Simulation summary

bare Ru(0001) surface, reaction Si(nPr)(OMe)3 → Si(nPr)(OMe)2* + OMe* (Si(nPr)(OMe)3 = trimethoxy(propyl)silane), 1.01 nm² cell / r2SCAN+rVV10 (remark: this method missed its lab check on barriers) / activation barrier (from the adsorbed state) 0.13 eV / transition-state energy (relative to the separated reactants) -1.73 eV
rutile TiO2 (P42/mnm), interstitial Au / G₀W₀@r2SCAN + r2SCAN relaxation energies (remark: a lower state may be missing; spin-orbit coupling matters here, and is left out; less sure for a partly filled d or f shell; an unsure finite-size correction; the host's gap is unsure; not converged with the cell's size; not checked against measurements) / transition level above valence band (+5/+3) 0.94 eV
the reaction MoOI2* → MoOI* + I* on Mo(110) / harmonic transition-state theory on rev-vdW-DF2 (remark: this method missed its lab check on barriers) / log10 of the forward rate constant in s⁻¹ (200 °C) 11.9 / log10 of the forward rate constant in s⁻¹ (300 °C) 12.0 / log10 of the forward rate constant in s⁻¹ (400 °C) 12.0 / log10 of the backward rate constant in s⁻¹ (300 °C, per site at unit coverages) 7.8
c-Ge (Fd-3m) at a substitutional In doping level of 3.4×10²⁰ cm⁻³ (atomic fraction 0.781%), periodic array of neutral dopants, at the undoped r2SCAN lattice, conduction band edge taken at L / r2SCAN (remark: the same calculation in HSE06 missed its lab check) / change from spin-orbit coupling in the optical effective mass (undoped host with as many holes in rigid bands) 18 %